Computed values

tetragonal Ti10FeSb5 (I422) by PBE => formation energy -0.47 eV per atom